According to r²SCAN shifted to the HSE06 gap + spin-orbit coupling, Bi(SO4)F [C2/m] has a long-wavelength refractive index of 1.81, an electronic contribution to the dielectric constant of 3.27, an index of refraction at 589 nm of 1.84, a long-wavelength refractive-index anisotropy of 0.047, a birefringence at a wavelength of 589 nm of 0.059 and an Abbe no. of 31.
According to r²SCAN+rVV10 shifted to the HSE06 gap, Fr2Li3Br5 [C2/m] has a long-wavelength refractive index of 1.73, an electronic contribution to the dielectric constant of 2.99, an index of refraction at 589 nm of 1.76, a long-wavelength refractive-index anisotropy of 0.014, a birefringence at a wavelength of 589 nm of 0.015 and an Abbe no. of 38.
At the r²SCAN shifted to the HSE06 gap level, Na2Ag2USe4 [C2/m] shows a long-wavelength refractive index of 2.42, an electronic contribution to the dielectric constant of 5.86, an index of refraction at 589 nm of 2.64, a long-wavelength refractive-index anisotropy of 0.175, a birefringence at a wavelength of 589 nm of 0.299 and a direct-transition absorption onset at α = 1 × 10⁴ cm⁻¹ of 2.31 eV.
According to r²SCAN shifted to the HSE06 gap, LaGdO2Te [I4mm] has a long-wavelength refractive index of 2.51, an electronic contribution to the dielectric constant of 6.31, an index of refraction at 589 nm of 2.71, a long-wavelength refractive-index anisotropy of 0.179, a birefringence at a wavelength of 589 nm of 0.280 and a direct-transition absorption onset at α = 1 × 10⁴ cm⁻¹ of 2.61 eV.
At the r²SCAN shifted to the HSE06 gap level, Tl2AlPu3O12 [C2/m] shows a long-wavelength refractive index of 2.27, an electronic contribution to the dielectric constant of 5.15, an index of refraction at 589 nm of 2.48, a long-wavelength refractive-index anisotropy of 0.221, a birefringence at a wavelength of 589 nm of 0.415 and a direct-transition absorption onset at α = 1 × 10⁴ cm⁻¹ of 2.49 eV.
According to r²SCAN shifted to the HSE06 gap, α-samarium metaborate has a long-wavelength refractive index of 1.73, an electronic contribution to the dielectric constant of 3.01, an index of refraction at 589 nm of 1.75, a long-wavelength refractive-index anisotropy of 0.072, a birefringence at a wavelength of 589 nm of 0.075 and an Abbe no. of 71.
At the r²SCAN shifted to the HSE06 gap level, Na2BiNpO6 [P21/c] shows a long-wavelength refractive index of 2.36, an electronic contribution to the dielectric constant of 5.58, an index of refraction at 589 nm of 2.58, a long-wavelength refractive-index anisotropy of 0.017, a birefringence at a wavelength of 589 nm of 0.041 and a direct-transition absorption onset at α = 1 × 10⁴ cm⁻¹ of 2.61 eV.
According to r²SCAN+rVV10 shifted to the HSE06 gap, TcH2Br6 [C2/c] has a long-wavelength refractive index of 2.13, an electronic contribution to the dielectric constant of 4.54, an index of refraction at 589 nm of 2.33, a long-wavelength refractive-index anisotropy of 0.148, a birefringence at a wavelength of 589 nm of 0.178 and a direct-transition absorption onset at α = 1 × 10⁴ cm⁻¹ of 2.45 eV.
According to r²SCAN+rVV10 shifted to the HSE06 gap, CePrH2Cl4 [P-6m2] has a long-wavelength refractive index of 1.79, an electronic contribution to the dielectric constant of 3.22, an index of refraction at 589 nm of 1.82, a long-wavelength refractive-index anisotropy of 0.112, a birefringence at a wavelength of 589 nm of 0.120 and an Abbe no. of 53.
At the r²SCAN shifted to the HSE06 gap level, MgPdF6 [P-31c] shows a long-wavelength refractive index of 1.71, an electronic contribution to the dielectric constant of 2.93, an index of refraction at 589 nm of 1.75, a long-wavelength refractive-index anisotropy of 0.003, a birefringence at a wavelength of 589 nm of 0.002 and an Abbe no. of 27.
According to r²SCAN shifted to the HSE06 gap + spin-orbit coupling, Rb8Bi2Se [Immm] has a long-wavelength refractive index of 2.71, an electronic contribution to the dielectric constant of 7.36, an index of refraction at 589 nm of 2.66, a long-wavelength refractive-index anisotropy of 0.080, a birefringence at a wavelength of 589 nm of 0.376 and a direct-transition absorption onset at α = 1 × 10⁴ cm⁻¹ of 0.55 eV.
At the r²SCAN+rVV10 shifted to the HSE06 gap level, C20H22CuO4 [P-1] shows a long-wavelength refractive index of 1.82, an electronic contribution to the dielectric constant of 3.31, an index of refraction at 589 nm of 1.89, a long-wavelength refractive-index anisotropy of 0.527, a birefringence at a wavelength of 589 nm of 0.626 and an Abbe no. of 15.
According to r²SCAN shifted to the HSE06 gap, Na2HF [R-3m] has a long-wavelength refractive index of 1.48, an electronic contribution to the dielectric constant of 2.20, an index of refraction at 589 nm of 1.51, a long-wavelength refractive-index anisotropy of 0.030, a birefringence at a wavelength of 589 nm of 0.036 and an Abbe no. of 30.
According to r²SCAN shifted to the HSE06 gap, Na3Ca2RuO6 [C2/m] has a long-wavelength refractive index of 2.00, an electronic contribution to the dielectric constant of 4.01, an index of refraction at 589 nm of 2.09, a long-wavelength refractive-index anisotropy of 0.062, a birefringence at a wavelength of 589 nm of 0.068 and an Abbe no. of 13.
At the r²SCAN shifted to the HSE06 gap level, Gd7YO12 [I212121] shows a long-wavelength refractive index of 1.95, an electronic contribution to the dielectric constant of 3.79, an index of refraction at 589 nm of 1.98, a long-wavelength refractive-index anisotropy of 0.000, a birefringence at a wavelength of 589 nm of 0.000 and an Abbe no. of 41.
At the r²SCAN+rVV10 shifted to the HSE06 gap level, C13H7Cl3O2 [P-1] shows a long-wavelength refractive index of 1.81, an electronic contribution to the dielectric constant of 3.26, an index of refraction at 589 nm of 1.86, a long-wavelength refractive-index anisotropy of 0.283, a birefringence at a wavelength of 589 nm of 0.327 and an Abbe no. of 21.
At the r²SCAN+rVV10 shifted to the HSE06 gap level, C14H26CdN2O14S2 [P-1] shows a long-wavelength refractive index of 1.74, an electronic contribution to the dielectric constant of 3.03, an index of refraction at 589 nm of 1.81, a long-wavelength refractive-index anisotropy of 0.398, a birefringence at a wavelength of 589 nm of 0.521 and an Abbe no. of 12.
According to r²SCAN shifted to the HSE06 gap, Sr5AgO6 [C2/m] has a long-wavelength refractive index of 2.17, an electronic contribution to the dielectric constant of 4.72, an index of refraction at 589 nm of 3.22, a long-wavelength refractive-index anisotropy of 0.444, a birefringence at a wavelength of 589 nm of 1.815 and a direct-transition absorption onset at α = 1 × 10⁴ cm⁻¹ of 1.54 eV.
At the r²SCAN shifted to the HSE06 gap + spin-orbit coupling level, Ba2OAtF [C2/m] shows a long-wavelength refractive index of 1.93, an electronic contribution to the dielectric constant of 3.72, an index of refraction at 589 nm of 1.99, a long-wavelength refractive-index anisotropy of 0.042, a birefringence at a wavelength of 589 nm of 0.054 and an Abbe no. of 21.
According to r²SCAN+rVV10 shifted to the HSE06 gap, BaSmCuTeSe2 [Cmcm] has a long-wavelength refractive index of 2.63, an electronic contribution to the dielectric constant of 6.91, an index of refraction at 589 nm of 2.91, a long-wavelength refractive-index anisotropy of 0.124, a birefringence at a wavelength of 589 nm of 0.139 and a direct-transition absorption onset at α = 1 × 10⁴ cm⁻¹ of 2.23 eV.
According to r²SCAN shifted to the HSE06 gap + spin-orbit coupling, TlCaBrCl2 [Cmcm] has a long-wavelength refractive index of 1.93, an electronic contribution to the dielectric constant of 3.73, an index of refraction at 589 nm of 1.99, a long-wavelength refractive-index anisotropy of 0.043, a birefringence at a wavelength of 589 nm of 0.055 and an Abbe no. of 24.
According to r²SCAN shifted to the HSE06 gap, Cs4PrAc3O8 [R-3m] has a long-wavelength refractive index of 1.90, an electronic contribution to the dielectric constant of 3.59, an index of refraction at 589 nm of 1.93, a long-wavelength refractive-index anisotropy of 0.052, a birefringence at a wavelength of 589 nm of 0.056 and an Abbe no. of 34.
At the r²SCAN+rVV10 shifted to the HSE06 gap level, Li4AgBr5 [P3m1] shows a long-wavelength refractive index of 1.73, an electronic contribution to the dielectric constant of 2.98, an index of refraction at 589 nm of 1.76, a long-wavelength refractive-index anisotropy of 0.018, a birefringence at a wavelength of 589 nm of 0.020 and an Abbe no. of 33.
According to r²SCAN shifted to the HSE06 gap, Sc3PuS6 [P21/m] has a long-wavelength refractive index of 2.79, an electronic contribution to the dielectric constant of 7.76, an index of refraction at 589 nm of 2.90, a long-wavelength refractive-index anisotropy of 0.146, a birefringence at a wavelength of 589 nm of 0.191 and a direct-transition absorption onset at α = 1 × 10⁴ cm⁻¹ of 1.47 eV.